Computed values

The reaction acetone → acetone* (bound by its C and its O) on amorphous Al2O3 with 7.2 OH per nm² (1.11 nm² cell) was studied in ωB97M-V//r2SCAN+rVV10 (remark: r2SCAN+rVV10 missed its lab check on barriers; a lower path may exist; includes a surface proton's move; one patch of a glass that a learned potential made; the slab has a lower form), where its activation energy from the adsorbed state equals 1.19 eV.
Within HSE06-D3(BJ)//r2SCAN+rVV10, the reaction NH3(g) → NH2* + H* (dissociative adsorption; NH2 goes to the Ga atom and H to the N atom) at two bonded surface atoms (bare Ga and bare N) on clean Al0.25Ga0.75N(10-10) surface (A = 1.29 nm² per surface cell) (remark: r2SCAN+rVV10 missed its lab check on barriers; one random arrangement of the alloy; the adsorbed state is at another site) is found to have an activation barrier relative to the adsorbed state of 1.17 eV.
The reaction SiH2* → SiH* + H* (decomposition of an adsorbed fragment; the group's H moves to a surface Si atom that is two bonds from its site) bridging the two atoms of one dimer (Si and Si) on otherwise adsorbate-free Si(001)-2×1 at −1.5% in-plane strain (A = 2.29 nm² per surface cell) was studied in rev-vdW-DF2//r2SCAN+rVV10 (remark: r2SCAN+rVV10 missed its lab check on barriers; the path was followed in a higher electronic state), where its reaction barrier equals 1.00 eV and its barrier for the reverse reaction equals 0.81 eV.
Within r2SCAN on r2SCAN+rVV10 geometries, the reaction Si-O + H2O → Si-OH + H-O of one molecule with one Si-O bond in SiO2 (amorphous, densified) (arithmetic mean across 3 typical bonds) (remark: barely checked against measurements; the glass is a bond-switching model; probably about 0.2 eV too low, to judge by coupled cluster on molecules; at some sites the attacked bond doesn't fully break; includes the molecule's move from another atom, where it may react more easily) is found to have an E_a (from the molecule's lowest state next to the bond) of 1.67 eV.
Within rev-vdW-DF2//r2SCAN+rVV10, the reaction CH3S* → CH3* + S* at a full inhibitor layer of methanethiol (bound by MeSH → CH3S* + ½ H2; 6.1 per nm²) on clean Cu(111) surface (A = 1.48 nm² per cell) (remark: r2SCAN+rVV10 missed its lab check on layers' densities and losses) is found to have an activation energy barrier of 1.27 eV.
The etch step CH2F2(g) → CH2F (on 1 Ge) + F (on 1 Ge) (CH2F2 breaking its C-F bond) on bare Ge(100), with buckled dimers (p(2×2)) (1.28 nm² cell) was studied in RPBE//r2SCAN+rVV10 (remark: not checked against measurements), where its activation barrier relative to the adsorbed reactants equals 0.82 eV, its ΔE‡ measured from the separated reactants equals 1.00 eV, its reverse activation barrier equals 2.02 eV and its effective activation energy E_a,eff (greatest rise from any state to any later state) equals 1.00 eV.
Within ωB97M-V//r2SCAN+rVV10, the reaction O-AlMe(OiPr)* + H2O → O-Al(OH)(OiPr)* + CH4 (co-reactant's ligand exchange; following O-H* + AlMe2(OiPr) → O-AlMe(OiPr)* + CH4; the grafted Al is bonded to two O of the surface) on amorphous InGaZnO4 with 6.9 OH groups per square nanometer (A = 1.16 nm² per surface cell) (remark: r2SCAN+rVV10 missed its lab check on barriers; one patch of a glass that a learned potential made) is found to have an activation barrier relative to the adsorbed state of 1.43 eV, an apparent barrier referenced to separated reactants of 0.57 eV and an activation energy of the reverse reaction starting from the adsorbed products of 2.13 eV.
Within rev-vdW-DF2//r2SCAN+rVV10, the ligand transfer F* + AlCl(CH3)2 → Cl* + AlF(CH3)2, which hands Cl to a top Hf atom (originally bonded to 6 F) on a-HfF4 (surface area of 1.39 nm² per cell) (remark: r2SCAN+rVV10 missed its lab check on barriers; a barrierless path may exist; a ligand has nearly transferred in the adsorbed state; a lower path may exist; much of the barrier may be the way back from a partly reacted state; one site of one small amorphous model) is found to have an activation barrier relative to the adsorbed state of 0.90 eV and an effective barrier including desorption, defined as the largest rise from any state to a later state of 1.52 eV.
The reaction tBuCOOH → C5H9O2* + H* (by C-H scission; tBuCOOH = pivalic acid) on clean Mo(110) surface (A = 1.12 nm² per cell) was studied in r2SCAN+rVV10 (remark: this method missed its lab check on barriers), where its activation energy from the adsorbed state equals 0.96 eV and its transition-state energy referenced to the reactants at infinite separation equals -1.21 eV.
Within rev-vdW-DF2//r2SCAN+rVV10, the reaction O-H* + Ru(PhEt)(Et-chd) → O-Ru(PhEt)(Et-chd·H)* (Ru(PhEt)(Et-chd) = (1-ethyl-1,4-cyclohexadiene)(ethylbenzene)ruthenium) on Cu2O(100) with 5.6 bridging OH/nm² (model of native copper oxide) (A = 1.43 nm² per cell) (remark: r2SCAN+rVV10 missed its lab check on barriers; a lower path may exist; crowded by its periodic images) is found to have an activation energy from the adsorbed state of 1.62 eV.
The etch step CHF3(g) → CF2 (near the surface, with no covalent bond to it) + F (on 1 Sn) + H (on 1 O) (CHF3 breaking its C-F bond) on clean rutile-type SnO2(110) (simulation cell of 1.29 nm²) was studied in RPBE//r2SCAN+rVV10 (remark: not checked against measurements; sensitive to the slab's thickness), where its activation barrier relative to the adsorbed reactants equals 0.67 eV, its ΔE‡ measured from the separated reactants equals 0.75 eV and its effective activation energy E_a,eff (greatest rise from any state to any later state) equals 0.75 eV.
Within HSE06-D3(BJ)//r2SCAN+rVV10 with a CCSD(T) cluster correction, the reaction SiH2Cl* + H* → SiH2* + HCl(g) (elimination from an adsorbed fragment; the group's Cl leaves with the other site's H, and its Si atom bonds to that site) at two neighbouring top atoms (C-SiH2Cl and C-H) on otherwise H-capped (000-1) surface of the 4H polytype of SiC (in-plane supercell area of 0.98 nm²) (remark: not checked against measurements) is found to have an energy barrier of 3.11 eV and an E_a,rev (from adsorbed products) of 0.45 eV.
The reaction MoCl5 → MoCl4* + Cl* at a full inhibitor layer of acetylacetone (enol) (bound by Hacac + OH* → C5H7O2* + H2O; 2.8 per nm²), less one molecule per cell, on wurtzite CoO(0001) with 5.7 bridging OH per nm² (a model of cobalt's native oxide) (1.40 nm² cell) was studied in rev-vdW-DF2//r2SCAN+rVV10 (remark: not checked against measurements; its electronic state is in doubt; this method nearly closes the oxide's gap), where its activation energy from the adsorbed state equals 0.92 eV.
The reaction Al(CH3)3(g) + H* → Al(CH3)2* + CH4(g) (exchange with a surface group; the molecule's C atom bonds to the surface group's H atom, and the rest of the molecule stays on the surface) at a surface N adatom on H-terminated AlN(0001)-(2×2) with N adatoms (A = 1.00 nm² per surface cell) was studied in HSE06-D3(BJ)//r2SCAN+rVV10 (remark: not checked against measurements), where its energy barrier measured from an intermediate equals 1.58 eV, its apparent barrier referenced to separated reactants equals -0.52 eV and its reverse barrier relative to an intermediate state equals 2.35 eV.
The reaction CH3* + H* → CH4(g) (recombinative desorption) at two bonded surface atoms (Ga-CH3 and As-H) on otherwise clean (110)-oriented Al0.5Ga0.5As surface (A = 1.36 nm² per surface cell) was studied in HSE06-D3(BJ)//r2SCAN+rVV10 (remark: r2SCAN+rVV10 missed its lab check on barriers; a higher saddle may lie on the way; one random arrangement of the alloy), where its reaction barrier equals 1.61 eV and its activation energy of the reverse reaction starting from the adsorbed products equals 1.94 eV.
The reaction Hf(MeCp)2Me2 → Hf(MeCp)2Me* + Me* (Hf(MeCp)2Me2 = dimethylbis(methylcyclopentadienyl)hafnium) on hydroxylated monoclinic ZrO2(-111), with 4.5 bridging OH per nm² (1.33 nm² cell) was studied in ωB97M-V//r2SCAN+rVV10 (remark: r2SCAN+rVV10 missed its lab check on barriers), where its activation energy from the adsorbed state equals 0.66 eV and its transition-state energy referenced to the reactants at infinite separation equals -0.58 eV.